compound	symmetry	case	method	remark	substitution energy [eV]
Mg₃HgS₄ (magnesium mercury sulfide)	#65	As_S (next to 2 Hg and 4 Mg), 1 in 16	r2SCAN meta-GGA	-	2.6
c-Zr₃N₄	-	Sn_Zr, 1 in 12	DFT-LDA	doubtful: it includes the strain energy of another functional's geometry	5.8
Ti₃In intermetallic	#221	Au_In, 1 in 8	rev-vdW-DF2	-	-0.7
TaNbMoRh intermetallic	#216	Ag_Rh, 1 in 8	r2SCAN+D3(BJ)	-	2.1
Mg₄Pt₅Al intermetallic	#123	Zn_Al, 1 in 4	r2SCAN+SOC	doubtful: it includes the strain energy of another functional's geometry	0.9
Mo₃S₂SeTe₃	#8	In_Mo (next to 1 S, 2 Se and 3 Te), 1 in 15	r2SCAN+rVV10	-	3.5
2H-CuAlO₂	-	P_Cu, 1 in 8	r2SCAN+D3(BJ)-ATM	-	1.1
B1 HfC	-	Au_Hf, 1 in 16	DFT (PBEsol)	-	7.1
bixbyite In₂O₃	#206	Be_In (site 2 of 2), 1 in 16	DFT (PBEsol)	-	1.4
Fe₃Co₄NiB₄ (iron cobalt nickel boride)	#35	Mn_Fe (next to 4 B, 8 Co, 1 Fe and 2 Ni), 1 in 9	PET-OMat-S (machine-learned potential)	-	-0.1
Ni₄AgIn intermetallic	#216	Fe_Ni, 1 in 16	optB88-vdW	doubtful: it includes the strain energy of another functional's geometry	0.3
SnAsTe₃	-	Pb_As in a sheet, 1 in 7	SCAN+rVV10	doubtful: it includes the strain energy of another functional's geometry	-0.2
Cd₂Zn₂SeTe₃	#5	I_Te (site 1 of 2), 1 in 12	vdW-DF-cx	doubtful: it includes the strain energy of another functional's geometry	0.6
delta-SrSiO₃	-	Na_Sr (site 3 of 3), 1 in 6	r2SCAN meta-GGA	-	5.4
Pt₂In₃ intermetallic	#164	Li_In (11-fold site), 1 in 18	HSE06 hybrid DFT	doubtful	-0.2
RbBC₄N₄	#88	In_B, 1 in 4	r2SCAN+rVV10	-	2.0
α-P3N5	C2/c	Se substituting for N (site 2 of 3), 1 in 20	r2SCAN meta-GGA	-	5.0
Hf₃CP	#63	B_C, 1 in 6	DFT (PBEsol)	-	1.0
TiS₂ (titanium sulfide)	#141	Mn_Ti, 1 in 8	r2SCAN meta-GGA	-	2.3
Ta2Mo3CrC6	P3m1	Si substituting for C (site 1 of 6), 1 in 24	HSE06 hybrid DFT	-	3.0
Rh₂Cu₅ intermetallic	#2	Au_Cu (next to 8 Cu and 4 Rh), 1 in 20	r2SCAN meta-GGA	-	0.2
Sc₄CS₃	#139	Cl_S (site 2 of 2), 1 in 12	DFT (PBEsol)	-	1.3
orthorhombic LaMnO₃	-	Ni_Mn, 1 in 8	DFT (PBEsol)	-	1.4
MgRhSb	F-43m	In substituting for Mg, 1 in 8	TM	-	0.2